Simulation summary

Boltzmann equation in r2SCAN+D4 run on Ge2Te3 (space group P1), temperature: 300 finished: average lattice thermal conductivity at 300 K from the Boltzmann transport equation with r2SCAN = 0.44 W/(m K), 300 K lattice thermal conductivity (LTC) in the lowest-κ direction from r2SCAN Boltzmann transport calculations = 0.24 W/(m K), κ_lat anisotropy (most conductive over least conductive direction) at T = 300 K in r2SCAN with a dispersion correction = 2.42, mean relative phonon linewidth at 300 K (dispersion-corrected r2SCAN) = 2.1 %, fraction of the phonon thermal conductivity carried by interband tunneling at 300 K (r2SCAN BTE) = 17.00 %